r2SCAN gives trigonal BaSi$_2$ (space group P$\bar{3}$m1) (under biaxial strain of +1.5% in the (0001) plane) an intrinsic resistivity at 300 K of 34 μΩ-cm.
r2SCAN predicts that orthorhombic Y-Cu-In compound Y$_2$Cu$_2$In (space group Immm) (in the Y$_2$Ir$_2$In lattice) has an intrinsic resistivity at 300 K of 37 μΩ-cm.